Crystal; Space group; Method; Result
MgIr; Pm-3m; r2SCAN meta-GGA; "interband contribution to ε2 at 3 eV 8.3; interband contribution to ε2 at 5 eV 4.9"
Ti-Ag-Zn compound TiAgZn₂; #225; r2SCAN meta-GGA; "interband contribution to ε2 at 3 eV 11; interband contribution to ε2 at 5 eV 12"
B32 LiGa; -; r2SCAN meta-GGA; "interband contribution to ε2 at 0.5 eV 1.6; interband contribution to ε2 at 0.75 eV 6.2; interband contribution to ε2 at 1 eV 30; interband contribution to ε2 at 1.25 eV 38; interband contribution to ε2 at 1.5 eV 36; interband contribution to ε2 at 2 eV 27"
PtCuGa4; P4/mmm; r2SCAN meta-GGA; "interband contribution to ε2 at 0.5 eV 64; interband contribution to ε2 at 0.75 eV 50; interband contribution to ε2 at 1 eV 34; interband contribution to ε2 at 1.25 eV 20; interband contribution to ε2 at 1.5 eV 16; interband contribution to ε2 at 2 eV 12"
Ta-Pd-Pt compound TaPd₅Pt₆; #71; r2SCAN meta-GGA; "interband contribution to ε2 at 3 eV 15; interband contribution to ε2 at 5 eV 5.8"
Nb-Au-Sn compound Nb₃AuSn; #11; r2SCAN meta-GGA; "interband contribution to ε2 at 3 eV 20; interband contribution to ε2 at 5 eV 12"
Pd-Ag-Au compound Pd₂Ag₃Au₄; #12; r2SCAN meta-GGA; "interband contribution to ε2 at 0.5 eV 89; interband contribution to ε2 at 0.75 eV 42; interband contribution to ε2 at 1 eV 18; interband contribution to ε2 at 1.25 eV 14; interband contribution to ε2 at 1.5 eV 14; interband contribution to ε2 at 2 eV 12"
niobium tin arsenide (Nb₁₂Sn₃As); #47; r2SCAN meta-GGA; "interband contribution to ε2 at 3 eV 21; interband contribution to ε2 at 5 eV 9.4"
titanium oxide (Ti₃O); #163; r2SCAN meta-GGA; "interband contribution to ε2 at 0.5 eV 32; interband contribution to ε2 at 0.75 eV 44; interband contribution to ε2 at 1 eV 40; interband contribution to ε2 at 1.25 eV 35; interband contribution to ε2 at 1.5 eV 28; interband contribution to ε2 at 2 eV 24"
Hf2FePd; P4/mmm; r2SCAN meta-GGA; "interband contribution to ε2 at 0.5 eV 76; interband contribution to ε2 at 0.75 eV 54; interband contribution to ε2 at 1 eV 31; interband contribution to ε2 at 1.25 eV 20; interband contribution to ε2 at 1.5 eV 17; interband contribution to ε2 at 2 eV 15"
lithium iron arsenide (LiFeAs); #129; r2SCAN meta-GGA; "interband contribution to ε2 at 3 eV 11; interband contribution to ε2 at 5 eV 7.7"
YCu2; Imma; r2SCAN meta-GGA; "interband contribution to ε2 at 0.5 eV 99; interband contribution to ε2 at 0.75 eV 63; interband contribution to ε2 at 1 eV 43; interband contribution to ε2 at 1.25 eV 30; interband contribution to ε2 at 1.5 eV 23; interband contribution to ε2 at 2 eV 11"
Ca-Cu-Ga compound CaCuGa₅; #123; r2SCAN meta-GGA; "interband contribution to ε2 at 3 eV 11; interband contribution to ε2 at 5 eV 5.1"
La-Pt-In compound La₂PtIn₈; #123; r2SCAN meta-GGA; "interband contribution to ε2 at 3 eV 9.6; interband contribution to ε2 at 5 eV 7.1"
Pd-Cu compound PdCu₄; #84; r2SCAN meta-GGA; "interband contribution to ε2 at 3 eV 8.8; interband contribution to ε2 at 5 eV 5.4"
La2Pd4Si3P; P4mm; r2SCAN meta-GGA; "interband contribution to ε2 at 3 eV 8.6; interband contribution to ε2 at 5 eV 8.4"
Ni₂PTe₂; #194; r2SCAN+rVV10; "interband contribution to ε2 at 3 eV 11; interband contribution to ε2 at 5 eV 6.9"
zirconium rhodium nitride (Zr₄RhN₂); #63; r2SCAN meta-GGA; "interband contribution to ε2 at 3 eV 12; interband contribution to ε2 at 5 eV 10"
Li-Hg compound Li₈Hg₃; #166; r2SCAN meta-GGA; "interband contribution to ε2 at 0.5 eV 97; interband contribution to ε2 at 0.75 eV 43; interband contribution to ε2 at 1 eV 24; interband contribution to ε2 at 1.25 eV 14; interband contribution to ε2 at 1.5 eV 6.9; interband contribution to ε2 at 2 eV 2.8"
FeRh2Pt; P4/mmm; r2SCAN meta-GGA; "interband contribution to ε2 at 0.5 eV 61; interband contribution to ε2 at 0.75 eV 69; interband contribution to ε2 at 1 eV 71; interband contribution to ε2 at 1.25 eV 61; interband contribution to ε2 at 1.5 eV 50; interband contribution to ε2 at 2 eV 43"
La-Ni-Zn compound La₃NiZn; #12; r2SCAN meta-GGA; "interband contribution to ε2 at 3 eV 10; interband contribution to ε2 at 5 eV 5.7"
strontium palladium tin germanide (Sr₃PdSn₃Ge₂); #189; r2SCAN meta-GGA; "interband contribution to ε2 at 3 eV 10; interband contribution to ε2 at 5 eV 6.9"
La-Pd-Al compound La₂Pd₂Al; #15; r2SCAN meta-GGA; "interband contribution to ε2 at 0.5 eV 75; interband contribution to ε2 at 0.75 eV 55; interband contribution to ε2 at 1 eV 42; interband contribution to ε2 at 1.25 eV 34; interband contribution to ε2 at 1.5 eV 28; interband contribution to ε2 at 2 eV 16"
zirconium nickel phosphide (ZrNiP); #187; r2SCAN meta-GGA; "interband contribution to ε2 at 3 eV 13; interband contribution to ε2 at 5 eV 12"
La-Rh-In-Al compound La₃RhIn₂Al₃; #189; r2SCAN meta-GGA; "interband contribution to ε2 at 3 eV 14; interband contribution to ε2 at 5 eV 8.6"
Sr5Zn4Ga; P4/mmm; r2SCAN meta-GGA; "interband contribution to ε2 at 3 eV 4.0; interband contribution to ε2 at 5 eV 4.8"
Y₅Si₂B₈; #127; r2SCAN meta-GGA; "interband contribution to ε2 at 0.5 eV 37; interband contribution to ε2 at 0.75 eV 29; interband contribution to ε2 at 1 eV 23; interband contribution to ε2 at 1.25 eV 19; interband contribution to ε2 at 1.5 eV 18; interband contribution to ε2 at 2 eV 14"
Mg4In2Ga; Immm; r2SCAN meta-GGA; "interband contribution to ε2 at 3 eV 8.2; interband contribution to ε2 at 5 eV 1.2"
calcium iridium aluminum silicide (CaIrAlSi₂); #119; r2SCAN meta-GGA; "interband contribution to ε2 at 0.5 eV 24; interband contribution to ε2 at 0.75 eV 20; interband contribution to ε2 at 1 eV 18; interband contribution to ε2 at 1.25 eV 27; interband contribution to ε2 at 1.5 eV 22; interband contribution to ε2 at 2 eV 22"
Ag-In-Ga compound AgInGa; #47; r2SCAN meta-GGA; "interband contribution to ε2 at 3 eV 9.7; interband contribution to ε2 at 5 eV 3.0"
Ca-Ag-Au compound Ca₂AgAu; #38; r2SCAN meta-GGA; "interband contribution to ε2 at 3 eV 4.3; interband contribution to ε2 at 5 eV 4.1"
cobalt gold silicide (Co₂AuSi₄); #166; r2SCAN meta-GGA; "interband contribution to ε2 at 3 eV 11; interband contribution to ε2 at 5 eV 12"